First-principles data

Calculations on Ru$_{2}$VZn (space group Immm) with DFT (r2SCAN) yield a DOS near E$_{F}$ (about ±0.4 eV) of 0.783 states/eV per atom, a G$_{H}$ of 94.56 GPa, a Young's modulus (Voigt–Reuss–Hill average) of 251.9 GPa, an isotropic Poisson ratio (VRH) of 0.332, an aggregate compressional wave velocity V$_{P}$ of 6.134 km/s and a transverse elastic wave velocity in the polycrystal of 3.078 km/s.
With DFT (r2SCAN), we obtain for the O$_\text{N}$ defect in Mn$_{8}$N (space group Fm$\bar{3}$m) (substituted fraction x = 1/4) (remark: doubtful: the cells may be in different spin or electronic states, so their differences needn't come from the stated change) a DOS near E$_{F}$ (about ±0.4 eV) of 0.730 states/eV per atom, a DOS spin polarization near E$_{F}$ of 6.02 %, a net spin magnetisation per cell of 10.85 Bohr magnetons and a maximum site-projected spin moment of 3.667 Bohr magnetons.
With DFT-PBEsol, we obtain for the La$_\text{Ba}$ defect in Ba$_{2}$Pd$_{4}$Sb$_{3}$Sc (space group C222) (substituted fraction x = 1/6) a DOS near E$_{F}$ (about ±0.4 eV) of 0.562 states/eV per atom.
With HSEsol, we obtain for the V$_\text{Ga}^{×}$ defect (site 2 of 4) in AsGa$_{4}$N$_{3}$ (space group Pmn2$_{1}$) (32-atom simulation cell) a DOS near E$_{F}$ (about ±0.4 eV) of 0.200 states/eV per atom.
Calculations on AgBa$_{3}$O$_{9}$Sb$_{2}$ (space group P$\bar{3}$m1) with DFT (r2SCAN) (remark: doubtful: a missing or small moment may come from starting with too little spin, or none) yield a DOS near E$_{F}$ (about ±0.4 eV) of 0.207 states/eV per atom.
Calculations on tetragonal IrV with DFT-PBEsol yield a DOS near E$_{F}$ (about ±0.4 eV) of 1.058 states/eV per atom.
Calculations on YZnGa5 (space group P4/mmm) with HISS yield a DOS near E$_{F}$ (about ±0.4 eV) of 0.282 states/eV per atom.
Calculations on Pd$_{8}$PtZn$_{2}$ (space group C2/m) with mBEEF yield a DOS near E$_{F}$ (about ±0.4 eV) of 0.910 states/eV per atom.
Calculations on Ga$_{3}$In$_{3}$P$_{2}$Sb$_{4}$ (space group Cm) with vdW-DF2 yield a DOS near E$_{F}$ (about ±0.4 eV) of 0.132 states/eV per atom.
Calculations on the Cr$_\text{Mo}$ defect (site 1 of 2) in Mo$_{2}$S$_{8}$TiW (space group P3m1) (substituted fraction x = 1/6) with DFT-PBEsol yield a DOS near E$_{F}$ (about ±0.4 eV) of 0.140 states/eV per atom.
With HISS, we obtain for ordered Hf$_{0.5}$Ti$_{0.5}$WO$_{4}$ (space group Imm2) a DOS near E$_{F}$ (about ±0.4 eV) of 0.034 states/eV per atom.
Calculations on a neutral Ti vacancy (site 1 of 2) in Ti4InSnC2 (space group P-6m2) (32-atom cell) with hybrid DFT (HSE06) yield a DOS near E$_{F}$ (about ±0.4 eV) of 0.285 states/eV per atom.
With PBEsol+SOC, we obtain for HfPtNi4 (space group F-43m) a DOS near E$_{F}$ (about ±0.4 eV) of 1.133 states/eV per atom.
With SG4, we obtain for the Mg$_\text{In}$ defect in Cu$_{3}$In (space group P6$_{3}$/mmc) (substituted fraction x = 1/6) a DOS near E$_{F}$ (about ±0.4 eV) of 0.317 states/eV per atom.
Calculations on FeY$_{4}$Zn$_{3}$ (space group P4/mmm) with DFT (r2SCAN) yield a DOS near E$_{F}$ (about ±0.4 eV) of 0.929 states/eV per atom, a DOS spin polarization near E$_{F}$ of -26.21 % and a maximum site-projected spin moment of 2.824 Bohr magnetons.
With hybrid DFT (HSE06), we obtain for a neutral Al-on-Pt antisite in Y4PtAl3 (space group Pmm2) (32-atom cell) a DOS near E$_{F}$ (about ±0.4 eV) of 0.620 states/eV per atom.
With hybrid DFT (HSE06), we obtain for the V$_\text{W}^{×}$ defect (next to 6 C) in CNTaW (space group P$\bar{6}$m2) (32-atom simulation cell) a DOS near E$_{F}$ (about ±0.4 eV) of 0.163 states/eV per atom.
With DFT (r2SCAN), we obtain for the Zr$_\text{Ti}^{×}$ defect (site 1 of 3) in N$_{6}$NbTi$_{3}$Zr$_{2}$ (space group Pm) (24-atom simulation cell) a DOS near E$_{F}$ (about ±0.4 eV) of 0.361 states/eV per atom.
With optB86b-vdW, we obtain for the V$_\text{Cu}^{×}$ defect in CuRh$_{2}$Zr (space group Fm$\bar{3}$m) (32-atom simulation cell) a DOS near E$_{F}$ (about ±0.4 eV) of 0.676 states/eV per atom.
Calculations on the Co$_\text{Cu}$ defect in CuP$_{2}$Zr (space group P4/nmm) (substituted fraction x = 1/8) with hybrid DFT (HSE06) yield a DOS near E$_{F}$ (about ±0.4 eV) of 0.218 states/eV per atom.
Calculations on the In$_\text{Mg}$ defect in Ge$_{4}$Ir$_{3}$La$_{2}$Mg (space group P$\bar{4}$m2) (substituted fraction x = 1/4) with rev-vdW-DF2 yield a DOS near E$_{F}$ (about ±0.4 eV) of 0.576 states/eV per atom.
Calculations on CoRhTa$_{4}$ (space group P4/mcc) with DFT-PBEsol yield a DOS near E$_{F}$ (about ±0.4 eV) of 0.844 states/eV per atom.
Calculations on BaGa$_{2}$Mg$_{3}$ (space group C2/m) with MS1 yield a DOS near E$_{F}$ (about ±0.4 eV) of 0.459 states/eV per atom.
Calculations on AuF$_{2}$ (space group Cmce) with BEEF-vdW (remark: doubtful: it relaxed to a cell whose proportions differ from the given one's by over 8%) yield a DOS near E$_{F}$ (about ±0.4 eV) of 0.437 states/eV per atom.
With DFT-PBEsol, we obtain for the Li$_\text{Si}$ defect (next to 4 Hf and 4 Si) in HfSi$_{2}$ (space group C2/c) (substituted fraction x = 1/20) a DOS near E$_{F}$ (about ±0.4 eV) of 0.223 states/eV per atom.
Calculations on the Al$_\text{Ga}$ defect in Ba$_{2}$GaSn$_{6}$ (space group Fm$\bar{3}$m) (substituted fraction x = 1/4) with HSE12 yield a DOS near E$_{F}$ (about ±0.4 eV) of 0.419 states/eV per atom.
With hybrid DFT (HSE06), we obtain for Ge$_{2}$PdPt$_{2}$SiTi$_{3}$ (space group Amm2) (remark: doubtful: the average over energy may be far from the value at the Fermi level itself, and can even change the other way) a DOS near E$_{F}$ (about ±0.4 eV) of 0.398 states/eV per atom.
With r²SCAN+SOC, we obtain for HfN$_{2}$SeTi (space group C2/m) a DOS near E$_{F}$ (about ±0.4 eV) of 0.078 states/eV per atom.
Calculations on the Cu$_\text{Pd}$ defect (site 2 of 2) in Ge$_{2}$NaPd$_{3}$ (space group Imma) (substituted fraction x = 1/18) with DFT-PBEsol yield a DOS near E$_{F}$ (about ±0.4 eV) of 0.257 states/eV per atom.
Calculations on the Co$_\text{Cu}$ defect in Cu$_{2}$NiSn$_{4}$ (space group R$\bar{3}$m) (substituted fraction x = 1/8) with DFT-PBEsol yield a DOS near E$_{F}$ (about ±0.4 eV) of 0.425 states/eV per atom.
Calculations on Fe substituting for Ga (site 3 of 8) in Ga8N3P3Sb2 (space group Cm) (6.25% Fe) with r²SCAN+rVV10 yield a DOS near E$_{F}$ (about ±0.4 eV) of 0.095 states/eV per atom, a DOS spin polarization near E$_{F}$ of -12.17 %, a net spin magnetisation per cell of 3.931 Bohr magnetons and a maximum site-projected spin moment of 3.231 Bohr magnetons.
Calculations on Mn2TiSe4 (space group P1) with DFT (r2SCAN) yield a DOS near E$_{F}$ (about ±0.4 eV) of 0.353 states/eV per atom, a DOS spin polarization near E$_{F}$ of 71.63 % and a maximum site-projected spin moment of 4.430 Bohr magnetons.